Simulation summary

ZrW2AlC4 [C2/m, no. 12] | r2SCAN meta-GGA | electronic DOS in a window of about ±0.2 eV centered on the Fermi energy: 0.287 states/eV per atom